Simulation summary

Calculations on Mg3Se2S [Cmc21] with DFT (r2SCAN) yield a mass per unit volume of 2.92 g/cm³, an E_compound − E_competing phases of 9 meV per atom and an energy of cohesion of 3.72 eV per atom.
With DFT (r2SCAN), we obtain for hexagonal Ti2In [P63/mmc] (no spin) a mass per unit volume of 6.34 g/cm³, an energy of cohesion of 4.10 eV per atom and a Fermi-level density of states of 1.226 per eV per atom.
With DFT-LDA, we obtain for pilsenite (Bi4Te3) a mass per unit volume of 8.79 g/cm³, an E_compound − E_competing phases of 0 meV per atom and a Fermi-level density of states of 0.02 per eV per atom. Measurements on it find a density of 8.45 g/cm³ (pilsenite).
Calculations on orthorhombic Ca3Cu4Si4 [Immm] with DFT (r2SCAN) yield a mass per unit volume of 4.27 g/cm³, an E_compound − E_competing phases of 74 meV per atom, an energy of cohesion of 4.05 eV per atom and a Fermi-level density of states of 0.45 per eV per atom.
With r²SCAN+rVV10, we obtain for orthorhombic Ag2CdSiS4 [Pmn21] a mass per unit volume of 4.60 g/cm³, an E_compound − E_competing phases of -7 meV per atom and an energy of cohesion of 3.66 eV per atom.
Calculations on NdBiTe [P4/nmm] with DFT (r2SCAN) yield a mass per unit volume of 8.37 g/cm³, an E_compound − E_competing phases of -60 meV per atom and a Fermi-level density of states of 0.14 per eV per atom.
Calculations on tetragonal Ti4ZnIn3 [P4/mmm] with DFT (r2SCAN) yield a mass per unit volume of 6.87 g/cm³, an E_compound − E_competing phases of 16 meV per atom, an energy of cohesion of 3.68 eV per atom and a Fermi-level density of states of 0.48 per eV per atom.
With DFT (r2SCAN), we obtain for Gd4Si3 [I-43d] a mass per unit volume of 6.78 g/cm³, an E_compound − E_competing phases of 60 meV per atom, an energy of cohesion of 5.04 eV per atom and a Fermi-level density of states of 0.07 per eV per atom.
Calculations on orthorhombic TaNi2Rh [Amm2] with r²SCAN+rVV10 yield a mass per unit volume of 13.04 g/cm³, an E_compound − E_competing phases of 9 meV per atom, an energy of cohesion of 6.40 eV per atom and a Fermi-level density of states of 0.30 per eV per atom.
Calculations on hexagonal BaAlGe [P-6m2] with DFT (r2SCAN) yield a mass per unit volume of 4.61 g/cm³, an E_compound − E_competing phases of -22 meV per atom, an energy of cohesion of 3.74 eV per atom and a Fermi-level density of states of 0.46 per eV per atom.
With DFT (r2SCAN), we obtain for HgThV2O8 [I-4m2] a mass per unit volume of 6.44 g/cm³, an E_compound − E_competing phases of -15 meV per atom and an energy of cohesion of 5.82 eV per atom.
Calculations on monoclinic KTlGeSe3 [C2/m] with r²SCAN+rVV10 yield a mass per unit volume of 5.10 g/cm³, an E_compound − E_competing phases of 0 meV per atom and an energy of cohesion of 3.30 eV per atom.
Calculations on orthorhombic Ba2Zn3In5 [Ibam] with DFT (r2SCAN) yield a mass per unit volume of 6.56 g/cm³, an E_compound − E_competing phases of 24 meV per atom, an energy of cohesion of 2.49 eV per atom and a Fermi-level density of states of 0.38 per eV per atom.
With r²SCAN+rVV10, we obtain for SnV4O12 [C2] a mass per unit volume of 3.49 g/cm³, an E_compound − E_competing phases of 57 meV per atom and an energy of cohesion of 5.73 eV per atom.
With DFT (r2SCAN), we obtain for orthorhombic Ca12MgAg5 [Immm] a mass per unit volume of 3.01 g/cm³, an E_compound − E_competing phases of 18 meV per atom, an energy of cohesion of 2.47 eV per atom and a Fermi-level density of states of 0.84 per eV per atom.
Calculations on tetragonal SrLaSi4 [I-4m2] with DFT (r2SCAN) yield a mass per unit volume of 4.19 g/cm³, an E_compound − E_competing phases of -8 meV per atom, an energy of cohesion of 4.64 eV per atom and a Fermi-level density of states of 0.30 per eV per atom.